r2SCAN on HSE06 geometries gives a nearest-neighbor H_i–B_Ga pair in cubic GaAs (charge 0, spin 1/2, about C3v symmetry, nucleus: Ga with 4 As at 2.44 to 2.46 Å, 5.95 Å from the atom with the most spin, mean of 3 alike) a Voronoi spin population of the atom of 0.014 electrons.

PBEsol on HSE06 geometries gives a nearest-neighbor W_Hf–Al_Hf pair in ordered Hf0.5Zr0.5O2 (Pc) (polar orthorhombic phase, Hf and Zr in alternate (001) planes, charge -1, spin 1, about C1 symmetry, nucleus: Zr with 7 O at 2.02 to 2.34 Å, 3.41 Å from the atom with the most spin) a Voronoi spin population of the atom of 0.012 electrons.

r2SCAN on HSE06 geometries predicts that a nearest-neighbor Te_Si–Sb_Si pair in c-Si (charge 0, spin 1/2, about C3v symmetry, nucleus: Si with 4 Si at 2.36 Å, 4.48 Å from the atom with the most spin, mean of 3 alike) (remark: the cell is far too small for this state) has a Voronoi spin population of the atom of 0.002 electrons.

r2SCAN on HSE06 geometries predicts that a nearest-neighbor Nb_Hf–F_O pair in monoclinic HfO2 (P21/c) (charge 0, spin 1, on the O site with 3 Hf at a mean 2.08 Å, about C1 symmetry, nucleus: Hf with 7 O at 2.02 to 2.26 Å, 3.92 Å from the atom with the most spin) has a Voronoi spin population of the atom of 0.014 electrons.

DD-PBE0 on HSE06 geometries predicts that a nearest-neighbor Ta_Zr–La_Zr pair in monoclinic ZrO2 (P21/c) (charge +1, spin 1/2, about C1 symmetry, nucleus: La with 7 O at 2.24 to 2.46 Å, part of the defect, 4.42 Å from the atom with the most spin) (remark: a lower, rearranged state exists) has a Voronoi spin population of the atom of 0.018 electrons.

DD-PBE0 on HSE06 geometries predicts that Co_Mg in cubic MgO (Fm-3m) (charge +2, spin 1/2, about D3d symmetry, nucleus: Co with 6 O at 1.92 Å, part of the defect and with the most spin) has a Voronoi spin population of the atom of 1.317 electrons.

PBEsol on HSE06 geometries predicts that Pd_Si in 4H-SiC (4H polytype, charge +1, spin 1/2, on the hexagonal site of Si, about C3v symmetry, nucleus: Si with 4 C at 1.88 to 1.89 Å, 4.63 Å from the atom with the most spin, mean of 3 alike) has a Voronoi spin population of the atom of 0.004 electrons.

DFT-HSE06 gives Mn on La's site in hexagonal La2O3 (P-3m1) (charge +1, spin 3/2, about Cs symmetry, nucleus: Mn with 4 O at 1.76 to 1.83 Å, part of the defect and with the most spin) (remark: this charge is never the stable one) a Voronoi spin population of the atom of 2.811 electrons, a s-projected spin magnetization within the atom's PAW sphere of 0.015 electrons, a l = 1 component of the spin population in the atom's PAW sphere of 0.021 electrons and a d-orbital spin population in the atom's PAW sphere of 2.751 electrons.

PBEsol on HSE06 geometries gives Ag_Si in zincblende Si0.5Ge0.5 (F-43m) (an ordered alloy, charge 0, spin 1/2, about Cs symmetry, nucleus: Si with 4 Ge at 2.37 to 2.41 Å, 2.37 Å from the atom with the most spin, mean of 2 alike) (remark: not the lowest state that a search found; not HSE06's ground state; may be spin-contaminated; sensitive to the k-mesh) a Voronoi spin population of the atom of 0.035 electrons.

DD-PBE0 on HSE06 geometries gives a nearest-neighbor Ti_Si–C_Si pair in β-Si3N4 (P63/m) (charge -1, spin 1/2, about Cs symmetry, nucleus: Ti with 5 N at 1.93 to 2.42 Å, part of the defect and with the most spin) a Voronoi spin population of the atom of 0.869 electrons.

PBEsol on HSE06 geometries gives a nearest-neighbor Y_Al–Mg_Al pair in 2H-AlN (charge 0, spin 1/2, about Cs symmetry, nucleus: Al with 4 N at 1.87 to 1.90 Å, 4.52 Å from the atom with the most spin, mean of 2 alike) a Voronoi spin population of the atom of 0.004 electrons.

r2SCAN on HSE06 geometries gives Fe on Ga's site next to Zn on Ga's site in wurtzite GaN (P63mc) (charge -1, spin 5/2, about Cs symmetry, nucleus: Fe with 4 N at 1.92 to 1.98 Å, part of the defect and with the most spin) a Voronoi spin population of the atom of 3.979 electrons.

DD-PBE0 on HSE06 geometries gives Ta_Ti in rutile (TiO2) (charge 0, spin 1/2, about C2v symmetry, nucleus: Ti with 6 O at 1.92 to 2.00 Å, 3.56 Å from the atom with the most spin, mean of 2 alike) (remark: the defect's images may have set the spin's place) a Voronoi spin population of the atom of 0.021 electrons.

DFT-HSE06 gives a nearest-neighbor H_i–V_P pair in ZB InP (charge +1, spin 1/2, about Cs symmetry, nucleus: In with 4 P at 2.55 to 2.56 Å, 4.23 Å from the atom with the most spin, mean of 2 alike) (remark: this charge is never the stable one) a Voronoi spin population of the atom of 0.019 electrons, a s-projected spin magnetization within the atom's PAW sphere of 0.006 electrons, a l = 1 component of the spin population in the atom's PAW sphere of 0.011 electrons and a d-orbital spin population in the atom's PAW sphere of 0.004 electrons.

DFT-HSE06 gives Pt on Al's site in α-Al2O3 (R-3c) (charge 0, spin 1/2, about C1 symmetry, nucleus: Pt with 6 O at 2.00 to 2.19 Å, part of the defect and with the most spin) a Voronoi spin population of the atom of 0.620 electrons, a s-projected spin magnetization within the atom's PAW sphere of 0.005 electrons and a d-orbital spin population in the atom's PAW sphere of 0.619 electrons.

DD-PBE0 on HSE06 geometries predicts that Pd_C in cubic diamond (C) (charge 0, spin 1, about C3v symmetry, nucleus: Pd with 7 C at 1.85 to 2.50 Å, part of the defect and with the most spin) has a Voronoi spin population of the atom of 0.500 electrons.